Calculated properties

Q³ α-cristobalite SiO2(101) surface (4.9 SiOH nm⁻²), band of the O-H stretch of hydrogen-bonded OH bonded to Si (one mode per cell) at the reacting site after the step O-HfCl3* + O → O-HfOCl2* + Cl (earlier: HfCl4 binds at O-H and loses Cl as HCl), 1.6 nm² cell | rev-vdW-DF2 (remark: the product may have lower forms) | mean length of the stretching bonds 0.999 Å
SiC [F-43m], in compression along [100], other stresses relaxed | DFT-r2SCAN | transverse strain (along [010], at 0.8% compressive strain) 0.2 % | transverse strain (along [010], at 2% compressive strain) 0.5 % | transverse strain (along [010], at 4% compressive strain) 1.1 % | transverse strain (along [010], at 6% compressive strain) 1.7 % | transverse strain (along [010], at 8% compressive strain) 2.4 % | transverse strain (along [010], at 10% compressive strain) 3.1 %
amorphous In-Ga-O with In:Ga = 2:1, H atom (neighbours In at 1.89 Å (which has 5 O), In at 1.97 Å (4 O), In at 2.28 Å (5 O); nearest O at 2.36 and 2.37 Å) at interstitial H (charge -1; as H on metal; nearest metals In at 1.9 Å, In at 2.0 Å, In at 2.3 Å, Ga at 3.2 Å and In at 3.3 Å) | HSE06 on r2SCAN geometries (remark: such values missed their lab check, which had only other elements; a learned potential made the glass; usually not the lowest form at this charge) | quadrupole coupling C_Q of ²H -0.042 MHz | field-gradient asymmetry η 0.66
elementary step CHCHCHCHCHCH* + * → CHCHCHCHCCH* + H* on W(110) | RPBE//rev-vdW-DF2 | activation barrier from the adsorbed reactant 0.15 eV
Co diffusion along the coincidence interface of Cu(111) with Ti-terminated TiN(111), matched at 4:3 surface cells, rotated by 30°, TiN strained by -2.4% and -2.4% | DFT-r2SCAN (remark: this method missed its lab check; an idealized interface) | segregation energy from its most stable site in bulk Cu (negative if bound) -0.21 eV
Al2Sc [Fd-3m, No. 227], free-standing [110] NW (diameter 0.95 nm), 21 atoms per repeat, as Al14Sc7, 300 K, current along the wire | RPBE on rescaled r2SCAN geometries (remark: not checked against measurements) | ballistic conductance (Fermi level shifted by -0.2 eV) 3.10 G₀ | ballistic conductance (Fermi level shifted by -0.1 eV) 3.34 G₀ | ballistic conductance (Fermi level shifted by +0.1 eV) 3.10 G₀ | ballistic conductance (Fermi level shifted by +0.2 eV) 2.77 G₀
Al3Ir [P6_3/mmc, No. 194], free-standing [0001] NW (diameter 0.63 nm), 16 atoms per repeat, as Al12Ir4 | DFT-r2SCAN (remark: not checked against measurements; partly reconstructed from the ideal cut) | excess energy over the bulk crystal (0 K) 1.068 eV/atom | excess energy per nominal surface area (0 K) 1.78 J/m²
Ru [Fm-3m, No. 225], in shear on (111) along [-1-12], other stresses relaxed | DFT-r2SCAN | strain energy (at 1.4% shear strain) 1.3 meV/atom | strain energy (at 3.5% shear strain) 7.9 meV/atom | strain energy (at 7% shear strain) 32.3 meV/atom
2H-MoSe2 [P6_3/mmc, No. 194], Pt on the Mo site (Pt(Mo)) | G0W0 from r2SCAN + r2SCAN+rVV10 relaxation energies (remark: spin-orbit coupling matters here, and is left out; less sure for a partly filled d or f shell; not converged with the cell's size; not checked against measurements) | transition level above valence band (0/-1) 0.63 eV
fragmentation of surface-bound SiH3CH3 into CH3 and SiH3 adsorbates on Si-terminated Mo3Si(110) after preadsorption of 7.4 × 10¹⁴ Br atoms/cm², 1.35 nm² cell | rev-vdW-DF2 (remark: this method missed its lab check on clean surfaces' barriers) | activation barrier from the adsorbed reactant 1.26 eV | energy of the transition state relative to the gas-phase reactant 1.03 eV
α-Al2O3, La on the Al site complexed with C on the Al site (La(Al)–C(Al)), charge +2, spin 1/2, about C1 symmetry, nucleus: Al with 6 O at 1.84 to 1.97 Å, 3.75 Å from the atom with the most spin | DFT-HSE06 (remark: the sign means little, as η is near 1) | quadrupole coupling eQVzz/h of ²⁷Al -1.71 MHz | field-gradient asymmetry η 0.92
the gas-phase oxidative addition WCp2 + SiH2Cl2 → W(SiH2Cl)Cp2Cl | ωB97X-D3(BJ) | Hirshfeld charge on the W in the first reactant 0.20 e | Si-Cl distance (reacting bond in the second reactant) 2.04 Å | Si-Cl Mayer bond order (reacting bond in the second reactant) 1.18 | Hirshfeld charge on the Si in the second reactant 0.35 e